Calculated properties

## α-cristobalite SiO₂(101) terminated by 4.9 non-geminal single silanol groups per nm², reaction O-SiMe3* + SiH2Cl2 → O-SiH2Cl* + SiMe3Cl (inhibitor's displacement; following O-H* + SiMe3(NMe2) → O-SiMe3* + HNMe2; the grafted Si is bonded to one O of the surface), 1.63 nm² slab cell
ωB97M-V//r2SCAN+rVV10 results
remark: not checked against measurements
adsorption energy before reaction (negative if bound): -0.47 eV
overall reaction energy at the best site found, separated reactants to separated products: 0.00 eV

## sapphire (Al₂O₃), nearest-neighbor Hᵢ–Si(Al) pair, defect charge of 0
r2SCAN results
remark: such values missed their lab check, which had only other elements
Al 2p binding energy shift relative to defect-free bulk in the initial-state approximation (single atom 2.9 Å from the defect centre): 0.17 eV
Al 2p binding energy shift relative to defect-free bulk in the initial-state approximation (single atom 3.0 Å from the defect centre): -0.42 eV
Al 2p binding energy shift relative to defect-free bulk in the initial-state approximation (single atom 3.1 Å from the defect centre): 0.04 eV
initial-state Al 2p core-level binding-energy shift relative to the perfect crystal (single atom 3.2 Å from the defect center, lower value of the 2 inequivalent sites at that distance): -0.38 eV
initial-state Al 2p core-level binding energy shift relative to the pristine crystal for an atom 3.2 Å from the defect center (higher value of 2 inequivalent site types at that distance): 0.27 eV
Al 2p binding energy shift relative to defect-free bulk in the initial-state approximation (single atom 3.3 Å from the defect centre): 0.03 eV

## vitreous ZrO₂, reaction Zr-O + NH3 → Zr-NH2 + H-O of one molecule with one Zr-O bond, at a typical 2.05 Å bond making Zr–O–Zr angles of 98° and 140°, target Zr bonded to 7 O, leaving O to 3 Zr
transition-state theory on r2SCAN+rVV10 results
remark: not checked against measurements; a learned potential made the glass; other bonds change too; includes the molecule's move from another atom, where it may react more easily; the attacked bond doesn't fully break; no tunnelling or back reaction
base-10 logarithm of the ZPE-inclusive rate prefactor in s⁻¹ at 25 °C: 15.7
base-10 logarithm of the ZPE-inclusive rate prefactor in s⁻¹ at 400 °C: 14.3
base-10 logarithm of the ZPE-inclusive rate prefactor in s⁻¹ at 900 °C: 13.9

## benzaldehyde adsorbed on Ru(0001), with a full layer of H in fcc hollows, coverage 0.99 per nm², intact
r2SCAN+rVV10 results
min. nonbonded d(O···Ru), O in adsorbate, Ru in surface: 3.60 Å

## nitrogen substituting for oxygen in amorphous InGaZnO₄ with a low density of 4.75 g/cm³, at an O site with original bond lengths of 1.95, 2.00 and 2.05 Å (Zn–O) and 2.06 Å (In–O)
r2SCAN results
remark: a learned potential made the glass; not checked against measurements, and a related check on crystals missed; the RPA puts such levels lower in energy; one site in one model
(+/-) transition level below the conduction band: 0.54 eV

## TiCl₄ at the OH-terminated 4H-SiC(0001) surface, one OH per topmost Si, coverage 1.02 × 10¹⁴ cm⁻², molecular state
RPA@PBEsol//r2SCAN+rVV10 results
remark: not checked against measurements; an idealized termination
ΔE_ads (negative means binding): -0.28 eV

## a-Ta₂O₅ with a surface OH coverage of 4.7 per nm², reaction MoCl5 → MoCl4* + Cl* at a full inhibitor layer of (dimethylamino)trimethylsilane (bound by SiMe3(NMe2) + H* → SiC3H9* + C2H7N; 3.9 per nm²), less one molecule per cell,, lateral cell area: 1.27 nm²
r2SCAN+rVV10 results
remark: not checked against measurements; a product has no bond to the surface, and might desorb; one patch of a glass that a learned potential made; the slab has a lower form
final-state energy with products adsorbed, relative to reactants at infinite separation: -1.15 eV

## gas-phase ion-pair formation e⁻ + ReO2Me → Re(O)Me⁺ + O⁻ + e⁻
ωB97M-V//ωB97X-D3(BJ) results
remark: not checked against measurements; a ground state's spin is unsure
Eth (thermochemical, 0 K): 13.65 eV

## Sc-Ta co-doped m-HfO₂ (P21/c), 6.25 cat% Sc and 6.25 cat% Ta, cell and ions relaxed to zero stress, single Hf₂₈Sc₂Ta₂O₆₄ SQS cell
r2SCAN+rVV10 results
remark: not checked against measurements
Hill average of the bulk modulus, KH: 190 GPa
GH: 103 GPa

## gaseous TaF5(AsH3)⁺, doublet, in loosely held pieces, cation of: (arsine)pentafluorotantalum
ωB97X-D3(BJ) results
d_min(Ta–F): 1.837 Å
d(Ta–As): 4.373 Å

## Mg-substituted GaN (P63mc, Ga-site dopant fraction 2.78%, dopant concentration 1.2×10²¹ cm⁻³), without spin-orbit coupling, periodic arrangement of neutral dopant atoms, undoped bulk r2SCAN cell dimensions
TASK on r2SCAN geometries results
remark: not checked against measurements
EF depth below EV (undoped host in the RBA, same hole density p): 0.164 eV
rigid-band density of states at the Fermi level of the undoped host at the same hole concentration: 1.2e+22 per eV per cm³

## porous OSG (SiCOH) network of composition Si₂₇C₁₈O₄₅H₅₄ with three Si atoms for every two methyl groups, reaction Si-O + NH3 → Si-NH2 + H-O of one molecule with one Si-O bond, one site picked for a low-lying TS, d(Si–O) = 1.64 Å, ∠Si–O–Si = 131°, attacked Si bound to 3 O + 1 C, leaving O to 2 Si
PBE0-D3(BJ) on r2SCAN+rVV10 geometries results
remark: the same calculation in r2SCAN+rVV10 missed its lab check on reaction energies; the glass is a bond-switching model
energy of reaction from the separated gas molecule and glass, negative when energetically favored: 0.30 eV